Computed values

Within r²SCAN, In3TiCu2O6 (C2/m) is found to have a mean distance from the Cu site to its 2 nearest neighbours of 1.864 Å.